First-principles data

At the HSE06 hybrid DFT level, an As–Pt defect pair (As_Si–Pt_Si) in silicon (charge 0, spin 1/2, about Cs symmetry, nucleus: Pt with 3 Si at 2.31 to 2.33 Å and 1 As at 2.43 Å, part of the defect and with the most spin) shows a Voronoi spin population of the atom of 0.242 electrons, a s-orbital spin population in the atom's PAW sphere of -0.001 electrons, a site-projected net spin of p character (PAW sphere) of 0.028 electrons and a d-orbital spin population in the atom's PAW sphere of 0.074 electrons. According to DD-PBE0 on HSE06 geometries, a vacancy of C next to a vacancy of Si in 4H-SiC (P63mc) (4H polytype, charge +1, spin 3/2, on the hexagonal site of C and the hexagonal site of Si, about C3v symmetry, nucleus: Si with 4 C at 1.85 to 1.89 Å, 1.85 Å from the atom with the most spin, mean of 3 alike) (remark: a state with opposed spins is lower; not HSE06's ground state) has a Voronoi spin population of the atom of 0.009 electrons. According to HSE06 hybrid DFT, a Si–O defect pair (Si_Hf–O_i) in m-hafnium oxide (charge -1, spin 1/2, about C1 symmetry, nucleus: Hf with 8 O at 2.06 to 2.37 Å, 2.16 Å from the atom with the most spin) (remark: this charge is never the stable one) has a Voronoi spin population of the atom of -0.010 electrons, a site-projected net spin of p character (PAW sphere) of -0.001 electrons and a d-orbital spin population in the atom's PAW sphere of -0.008 electrons.